zinc-blende InP (F-43m), -1.5% uniaxial strain along [111], other dimensions held
functional: DFT-LDA
E(ε) − E(0): 2.294 meV/atom
axial stress under uniaxial loading (tensile positive): -1.974 GPa